Relaxed structures from a DFT study of one Cl atom on free-standing monolayer 1H-WSe2 with two Se vacancies, one in each face and as close as they can be

They can include metastable forms, forms that only their symmetry keeps from distorting, and reference structures, such as a clean host or a free molecule. Many lattices were held, and may come from another functional. Learned potentials proposed many of the starting structures, and made any amorphous part.

A sheet (1 Cl, 52 Se and 27 W atoms, net moment 1 μB), relaxed in r2SCAN+rVV10:
80
Lattice="14.869 8.5846 0 -14.869 8.5846 0 0 0 17" pbc="T T F"
Se -1.582 2.779 6.83
Se 1.584 2.788 6.823
Se -4.93 2.858 6.792
Se 4.93 2.862 6.789
Se -6.62 5.732 6.779
Se -3.291 5.701 6.79
Se -0.002 5.698 6.808
Se 3.289 5.707 6.789
Se 6.618 5.737 6.779
Se -9.963 5.758 6.802
Se 9.959 5.759 6.805
Se -8.305 8.598 6.781
Se -4.962 8.593 6.776
Se -1.652 8.586 6.786
Se 1.648 8.588 6.786
Se 4.96 8.597 6.777
Se 8.304 8.599 6.785
Se -6.606 11.465 6.78
Se -3.287 11.48 6.791
Se -0.003 11.472 6.8
Se 3.282 11.481 6.79
Se 6.605 11.463 6.781
Se -1.581 14.4 6.847
Se -11.726 8.621 6.86
Se 11.723 8.613 6.861
Se 1.565 14.403 6.852
W -6.603 3.824 8.441
W 6.602 3.827 8.439
W -8.279 6.691 8.443
W -4.957 6.678 8.436
W 4.955 6.683 8.436
W 8.277 6.693 8.446
W -6.625 9.547 8.434
W -0.003 9.547 8.45
W 6.624 9.548 8.436
W -3.307 9.551 8.439
W 3.303 9.553 8.439
W -4.949 12.42 8.448
W 4.946 12.42 8.447
W -1.456 0.939 8.533
W 1.465 0.964 8.538
W -3.284 3.798 8.466
W 0.002 3.802 8.501
W 3.283 3.802 8.464
W -1.653 6.676 8.453
W 1.649 6.678 8.453
W -9.948 9.553 8.461
W 9.949 9.551 8.465
W -1.642 12.425 8.474
W 1.635 12.425 8.473
W -3.258 15.28 8.495
W 3.254 15.284 8.49
W -0.017 15.345 8.582
Se -4.957 2.871 10.114
Se 4.956 2.873 10.111
Se -9.922 5.74 10.117
Se -6.614 5.734 10.097
Se -3.31 5.725 10.109
Se -0.002 5.743 10.132
Se 3.309 5.73 10.108
Se 6.611 5.736 10.098
Se 9.916 5.738 10.121
Se -11.615 8.62 10.132
Se -8.276 8.598 10.104
Se -4.967 8.592 10.092
Se -1.661 8.593 10.106
Se 1.656 8.594 10.106
Se 4.964 8.595 10.093
Se 8.275 8.599 10.108
Se 11.619 8.619 10.135
Se -0.002 11.443 10.125
Se -6.613 11.456 10.097
Se -3.31 11.45 10.111
Se 3.305 11.453 10.111
Se 6.609 11.457 10.098
Se -1.651 2.844 10.163
Se 1.656 2.856 10.169
Se -1.651 14.301 10.183
Se 1.644 14.306 10.174
Cl 0.008 17.144 10.224

A sheet (1 Cl, 52 Se and 27 W atoms, net moment 1 μB), relaxed in r2SCAN+rVV10:
80
Lattice="14.869 8.5846 0 -14.869 8.5846 0 0 0 17" pbc="T T F"
Se -6.596 5.703 5.644
Se -3.273 5.671 5.638
Se 0.018 5.666 5.639
Se 3.309 5.664 5.643
Se 6.633 5.706 5.644
Se -11.689 8.584 5.648
Se -8.281 8.57 5.641
Se -4.939 8.567 5.644
Se -1.633 8.555 5.643
Se 1.67 8.559 5.639
Se 4.976 8.563 5.645
Se 8.321 8.572 5.647
Se -9.91 11.417 5.641
Se -6.586 11.43 5.643
Se 0.017 11.441 5.638
Se 6.622 11.429 5.645
Se 9.947 11.416 5.645
Se -3.263 11.453 5.64
Se 3.298 11.455 5.64
Se -4.906 14.305 5.643
Se 4.94 14.307 5.642
Se -1.549 14.397 5.648
Se 1.583 14.4 5.645
Se -1.579 2.71 5.657
Se 1.617 2.711 5.651
Se 11.732 8.58 5.653
W 0.023 3.741 7.305
W 3.295 3.742 7.303
W -3.267 3.761 7.306
W -4.929 6.648 7.298
W -1.629 6.633 7.301
W 1.664 6.639 7.297
W 4.966 6.644 7.3
W -8.265 6.662 7.3
W 8.3 6.662 7.302
W -13.448 9.375 7.298
W 13.501 9.354 7.301
W -9.952 9.52 7.3
W -6.607 9.517 7.299
W -3.28 9.532 7.299
W 0.019 9.522 7.298
W 3.316 9.531 7.298
W 6.642 9.517 7.301
W 9.993 9.52 7.307
W -8.248 12.377 7.301
W -4.923 12.393 7.3
W -1.605 12.425 7.299
W 1.639 12.428 7.297
W 4.958 12.395 7.299
W 8.284 12.375 7.303
W -3.233 15.267 7.302
W 3.265 15.273 7.298
W 0.016 15.523 7.297
Se -1.589 2.721 8.911
Se -11.691 8.583 8.95
Se -1.547 14.396 8.949
Se 1.582 14.4 8.948
Se 1.614 2.708 8.956
Se -6.596 5.707 8.957
Se -3.278 5.678 8.964
Se 0.024 5.671 8.961
Se 3.306 5.668 8.958
Se 6.632 5.705 8.959
Se -8.281 8.57 8.958
Se -4.939 8.566 8.954
Se -1.633 8.557 8.957
Se 1.67 8.559 8.957
Se 4.973 8.564 8.955
Se 8.316 8.57 8.961
Se 11.726 8.576 8.952
Se -9.91 11.416 8.962
Se -6.586 11.429 8.958
Se 0.018 11.441 8.958
Se 6.619 11.43 8.958
Se 9.943 11.417 8.968
Se -3.262 11.453 8.959
Se 3.297 11.455 8.956
Se -4.907 14.302 8.96
Se 4.939 14.307 8.957
Cl -1.51 3.529 11.362

A sheet (1 Cl, 52 Se and 27 W atoms, net moment 1 μB), relaxed in r2SCAN+rVV10:
80
Lattice="14.869 8.5846 0 -14.869 8.5846 0 0 0 17" pbc="T T F"
Se 1.575 2.731 6.844
Se -1.612 2.772 6.835
Se 4.926 2.845 6.783
Se -4.939 2.854 6.8
Se -6.618 5.725 6.782
Se -3.296 5.696 6.792
Se -0.005 5.677 6.805
Se 3.284 5.685 6.78
Se 6.618 5.723 6.775
Se 9.964 5.755 6.802
Se -11.704 8.574 6.835
Se -8.301 8.586 6.783
Se -4.959 8.589 6.775
Se -1.65 8.579 6.781
Se 1.648 8.575 6.778
Se 4.958 8.58 6.774
Se 8.299 8.591 6.788
Se -6.604 11.455 6.775
Se -3.279 11.48 6.784
Se 0.002 11.468 6.795
Se 3.286 11.468 6.79
Se 6.605 11.452 6.783
Se 4.92 14.325 6.806
Se 1.606 14.394 6.826
Se 11.701 8.621 6.863
Se -1.547 14.42 6.865
W -6.609 3.818 8.447
W 6.6 3.811 8.434
W -8.275 6.68 8.448
W -4.958 6.677 8.438
W -1.652 6.668 8.45
W 1.647 6.662 8.444
W 4.948 6.663 8.431
W 8.276 6.68 8.444
W -6.622 9.542 8.432
W 0.001 9.54 8.443
W 3.302 9.538 8.435
W 6.616 9.535 8.436
W -3.302 9.55 8.435
W -4.946 12.414 8.442
W -3.293 3.798 8.474
W -0.019 3.779 8.496
W 3.282 3.782 8.456
W 11.608 6.707 8.491
W -13.383 9.416 8.52
W -9.954 9.535 8.457
W 9.938 9.546 8.473
W -1.632 12.422 8.467
W 1.642 12.422 8.469
W 4.95 12.404 8.451
W 3.27 15.264 8.498
W -1.541 0.965 8.575
W 0.088 15.382 8.56
Se 1.643 2.806 10.134
Se -4.966 2.868 10.123
Se 4.951 2.86 10.105
Se -9.908 5.72 10.127
Se -6.611 5.73 10.104
Se -3.312 5.731 10.111
Se 0.001 5.724 10.122
Se 3.3 5.707 10.102
Se 6.608 5.72 10.093
Se 9.924 5.729 10.116
Se -11.609 8.602 10.142
Se -8.275 8.592 10.103
Se -4.962 8.594 10.091
Se -1.657 8.587 10.1
Se 1.654 8.579 10.099
Se 4.956 8.574 10.09
Se 8.263 8.584 10.108
Se -0.001 11.438 10.118
Se 3.302 11.437 10.109
Se 6.606 11.441 10.104
Se -6.611 11.45 10.092
Se -3.301 11.453 10.106
Se -1.617 14.323 10.148
Se -1.668 2.873 10.188
Se 11.578 8.603 10.163
Cl 14.838 8.578 10.226
Se 1.649 14.295 10.183
